When the dissociation of adsorbed CH3CH2OH into adsorbed CH3CHOH and H on I-precovered Mo(110) (5.3 I atoms per nm²) (slab cell with a surface area of 1.12 nm²) is calculated with harmonic transition-state theory on RPBE//rev-vdW-DF2 (remark: the layer rearranges into a higher form than its reference, and a lower one may exist; the barrier may be too high, as the path starts above the reactants' lowest state; the reactant is unbound in this method, so this means little), the log10 of the forward rate constant in s⁻¹ (200 °C) is -0.7, the log10 of the forward rate constant in s⁻¹ (300 °C) is 1.5 and the log10 of the forward rate constant in s⁻¹ (400 °C) is 3.1.

We ran harmonic transition-state theory on optB88-vdW//rev-vdW-DF2 on the reaction Si2H6* → 2 SiH3* on Ni/Si-terminated NiSi(111) precovered with 6.9 Cl per nm² (slab cell with a surface area of 1.16 nm²) (remark: the same calculation in rev-vdW-DF2 missed its lab check on clean surfaces' barriers; the surface itself rearranges; the layer rearranges into a higher form than its reference, and a lower one may exist; only an estimate, as no saddle converged) and found that its log10 of the forward rate constant in s⁻¹ (200 °C) is -3.8, its log10 of the forward rate constant in s⁻¹ (300 °C) is -1.1, its log10 of the forward rate constant in s⁻¹ (400 °C) is 0.8, its log10 of the backward rate constant in s⁻¹ (300 °C, per site at unit coverages) is -3.6 and its log10 of the reaction probability per collision from the gas (300 °C, if the layer doesn't block it) is -13.8.

We ran harmonic transition-state theory on r2SCAN+rVV10//rev-vdW-DF2 on the surface reaction cyclo[C(CHCH2)CHCHCHCH](ads) → cyclo[C(CHCH)CHCHCHCH](ads) + H(ads) on RuAl(110) with mixed Al/Ru termination (remark: the same calculation in rev-vdW-DF2 missed its lab check on barriers; the slab's lower magnetic state isn't used) and found that its log10 of the forward rate constant in s⁻¹ (200 °C) is 11.4, its log10 of the forward rate constant in s⁻¹ (300 °C) is 11.8, its log10 of the forward rate constant in s⁻¹ (400 °C) is 12.0 and its log10 of the backward rate constant in s⁻¹ (300 °C, per site at unit coverages) is 8.4.

When the reaction SiCl4* → SiCl3* + Cl* on Si-terminated NbSi2(10-12) precovered with 3.9 CH3O per nm² (1.53 nm² cell) is calculated with harmonic transition-state theory on r2SCAN+rVV10//rev-vdW-DF2 (remark: the same calculation in rev-vdW-DF2 missed its lab check on clean surfaces' barriers; may be too fast, as any rise to the separated fragments isn't counted), the log10 of the forward rate constant in s⁻¹ (200 °C) is 6.8, the log10 of the forward rate constant in s⁻¹ (300 °C) is 7.7, the log10 of the forward rate constant in s⁻¹ (400 °C) is 8.4 and the log10 of the reaction probability per collision from the gas (300 °C, if the layer doesn't block it) is -4.7.